Computed values

[r2SCAN] orthorhombic TiSi (titanium silicide) (space group Pnma, orthorhombic), free-standing [001] nanowire (d = 0.82 nm), wire stoichiometry Ti₉Si₉, 18 atoms in the 1D unit cell (remark: magnetic here, unlike the bulk, perhaps spuriously): average bond length change upon relaxation from the ideal cut = 0.0 %, largest center-to-center distance between atoms across the nanowire = 7.4 angstrom
[r2SCAN] orthorhombic Ru₂Si (ruthenium silicide) (space group Pnma, orthorhombic), free-standing [100] nanowire (d = 0.43 nm), wire stoichiometry Ru₄Si₂, 6 atoms in the 1D unit cell (remark: magnetic here, unlike the bulk, perhaps spuriously): average bond length change upon relaxation from the ideal cut = -4.2 %, largest center-to-center distance between atoms across the nanowire = 2.4 angstrom
[r2SCAN] cubic Ag (space group Fm3̄m, cubic), free-standing [111] nanowire (d = 0.47 nm), 7 atoms per unit cell (remark: magnetic here, unlike the bulk, perhaps spuriously): average bond length change upon relaxation from the ideal cut = -3.1 %, largest center-to-center distance between atoms across the nanowire = 3.2 angstrom
[r2SCAN] cubic Al (space group Fm3̄m, cubic), free-standing [111] nanowire (d = 1.27 nm), 55 atoms per unit cell: average bond length change upon relaxation from the ideal cut = -0.7 %, largest center-to-center distance between atoms across the nanowire = 11.6 angstrom